DFT results

Crystal; System; Theory; Remark; Intrinsic switching field from the maximum slope of the energy path, forward [MV/cm]; Intrinsic coercive field for backward switching, from the steepest slope of the energy path [MV/cm]
magnesium-doped wurtzite ZnO (66.7% of cation sites); (0001) film, +2% biaxial strain, Mg32Zn16O48 SQS cell, homogeneous polarization switching via the h-BN-like structure; r2SCAN; "the same calculation in r2SCAN+rVV10 missed its lab check; real films switch at far lower fields"; 7.6; 7.6
(Mg, Zr)-codoped w-AlN with Mg on 4.17% and Zr on 4.17% of cation sites; zero external stress, single Al44Mg2Zr2N48 SQS cell, concerted ferroelectric switching via layered hexagonal geometry; r2SCAN+rVV10; "this method missed its lab check; real films switch at far lower fields"; 26.5; 26.3
polar o-phase of Hf0.5Zr0.5O2 (Pca2₁); (001) thin film, in-plane biaxial strain +3%, one Hf16Zr16O64 quasirandom supercell, homogeneous ferroelectric switching along the polar/spacer layer-exchange path; r2SCAN; "the same calculation in r2SCAN+rVV10 missed its lab check; real films switch at far lower fields"; 30.5; 33.2
(Ca, Ti)-codoped w-GaN with Ca on 12.5% and Ti on 12.5% of cation sites; zero external stress, single Ga36Ca6Ti6N48 SQS cell, concerted ferroelectric switching via layered hexagonal geometry; r2SCAN; "the same calculation in r2SCAN+rVV10 missed its lab check; real films switch at far lower fields"; 30.2; 29.8
polar orthorhombic Hf0.5Zr0.5O2 (space group 29) with cation-site B at 6.25% and compensating O vacancies on 1.56% of the O sublattice; no applied stress, one quasirandom Hf15Zr15B2O63 supercell, single-domain homogeneous reversal by way of the T phase (P4_2/nmc); PBEsol; "the same calculation in r2SCAN+rVV10 missed its lab check; the tetragonal structure is distorted; real films switch at far lower fields"; 52.2; 23.5
(Zn, Ta)-codoped w-AlN with Zn on 33.3% and Ta on 16.7% of cation sites; zero external stress, single Al24Zn16Ta8N48 SQS cell, concerted ferroelectric switching via layered hexagonal geometry; LDA; "the same calculation in r2SCAN+rVV10 missed its lab check; real films switch at far lower fields"; 11.0; 13.3
polar orthorhombic (Pca21) ZrO2 with Sn on 6.25% of the cation sites and uncompensated vacancies on 3.12% of the O sites; stress-free, one quasi-random Zr30Sn2O62 cell, uniform polarization reversal with the polar and spacer layers swapping roles; r2SCAN+rVV10; "this method missed its lab check; real films switch at far lower fields"; 8.3; 4.5
polar orthorhombic ZrO2 (space group 29) with cation-site Mg at 3.12% and compensating O vacancies on 1.56% of the O sublattice; (111) epitaxial film, biaxial strain of +1%, alloy modelled by one Zr31MgO63 SQS, spatially uniform switching via a tetragonal structure; PBEsol; "the same calculation in r2SCAN+rVV10 missed its lab check; real films switch at far lower fields"; 8.0; 6.1
(Mg, Nb)-codoped w-GaN with Mg on 25% and Nb on 12.5% of cation sites; zero external stress, single Ga30Mg12Nb6N48 SQS cell, concerted ferroelectric switching via layered hexagonal geometry; PBEsol; "the same calculation in r2SCAN+rVV10 missed its lab check; real films switch at far lower fields"; 20.2; 19.7
Pca2₁ Hf0.5Zr0.5O2 with Ga on 3.12% and Ta on 3.12% of the cation sites; no applied stress, Hf15Zr15GaTaO64 quasirandom supercell (one configuration), homogeneous reversal via polar-spacer layer interchange; LDA; "the same calculation in r2SCAN+rVV10 missed its lab check; another path to the same state is lower; real films switch at far lower fields"; 18.5; 18.7
(Zn, Si)-codoped w-AlN with Zn on 8.33% and Si on 8.33% of cation sites; zero external stress, single Al40Zn4Si4N48 SQS cell, concerted ferroelectric switching via layered hexagonal geometry; r2SCAN; "the same calculation in r2SCAN+rVV10 missed its lab check; real films switch at far lower fields"; 35.5; 35.7
polar orthorhombic Hf0.5Zr0.5O2 (space group 29) with cation-site La at 6.25% and compensating O vacancies on 1.56% of the O sublattice; film orientation (001), biaxial strain -1%, one Hf15Zr15La2O63 SQS, switching path: uniform, via Pbcm, oxygen through the cation planes; r2SCAN; "the same calculation in r2SCAN+rVV10 missed its lab check; real films switch at far lower fields"; 17.3; 16.6
polar orthorhombic HfO2 with Ce substituting for 6.25% of the cations; film orientation (111), biaxial strain 0%, one Hf30Ce2O64 SQS, switching path: uniform, via Pbcm, oxygen through the cation planes; r2SCAN+rVV10; "this method missed its lab check; real films switch at far lower fields"; 17.3; 17.4
polar orthorhombic ZrO2 with Ce substituting for 6.25% of the cations; film orientation (001), biaxial strain -1%, one Zr30Ce2O64 SQS, switching path: uniform, via Pbcm, oxygen through the cation planes; r2SCAN+rVV10; "this method missed its lab check; real films switch at far lower fields"; 14.0; 13.9
polar orthorhombic Hf0.5Zr0.5O2 (space group 29) with cation-site Gd at 6.25% and compensating O vacancies on 1.56% of the O sublattice; (001) epitaxial film, biaxial strain of 0%, alloy modelled by one Hf15Zr15Gd2O63 SQS, spatially uniform switching via a tetragonal structure; LDA; "the same calculation in r2SCAN+rVV10 missed its lab check; real films switch at far lower fields"; 9.8; 6.5
polar o-phase (Pca21) HfO2 containing uncompensated O vacancies at a site concentration of 1.56%; (001) film at +2% biaxial strain, Hf32O63 cell, uniform polarization reversal with oxygen crossing the cation planes, through Pbcm; r2SCAN; "the same calculation in r2SCAN+rVV10 missed its lab check; real films switch at far lower fields"; 17.2; 17.3